r2SCAN gives In-site-doped InAs (F-43m) with 6.6×10²⁰ Sn atoms per cm³ (3.7% of that sublattice) (regular array of uncharged dopant atoms, r2SCAN+rVV10-optimized cell of the undoped host, spin-orbit effects omitted) (remark: not checked against measurements; the sampled k-points may miss some valleys) a Fermi level above the conduction band edge (undoped host with as many electrons in jellium) of 1.343 eV.

r2SCAN+rVV10 predicts that Ti lattice-matched in-plane to an Mg(0001) substrate (1 ML coverage) has a work function of 4.34 eV, a shortest distance from the first layer to substrate Mg of 3.01 Å, a magnitude of the top layer's Hirshfeld spin moment per atom of 2.42 μB and a top layer's d-band centre relative to the Fermi level of 1.17 eV.

r2SCAN ΔSCF on r2SCAN+rVV10 geometries predicts that a surface Ru atom (bonded to H and 9 Ru; level with the adsorbate-free surface's top heavy atom; one of 6 alike) beside reacted SiH3(NiPr2) (split into C6H14NSi (on Ru) and 3 × H (on Ru)) on clean Ru(0001) (adsorbed at an areal density of 0.99/nm²) (remark: its lab check passed, but had no case like this; other products may be lower) has a core-level Ru 3d5/2 binding energy (from the Fermi level, calibrated to one measured line) of 279.69 eV, a core-level Ru 3d5/2 binding-energy shift (relative to the substrate's own line) of -0.31 eV, an initial-state part of the Ru 3d5/2 shift (relative to the substrate's own line) of -0.24 eV and a final-state (screening) part of the Ru 3d5/2 shift (relative to the substrate's own line) of -0.07 eV.

r2SCAN-D4//ωB97X-D3(BJ) predicts that the gas-phase protolysis TiCl4 + H2O2 → Ti(OOH)Cl3 + HCl (remark: the same calculation in ωB97M-V missed its lab check on transition metals' reaction enthalpies) has a reaction enthalpy at 298 K of -16.3 kJ/mol.